We ran rev-vdW-DF2 on Rh/β-Mo₂N(001) (single adatom, clean surface) and found that its distance to the nearest Mo atom (at its lowest site) is 2.62 Å, its height above the clean surface's outermost atom (at its lowest site) is 1.39 Å, its Bader charge (at its lowest site) is -0.56 e and its magnitude of its Hirshfeld spin moment (at its lowest site) is 0.00 μB.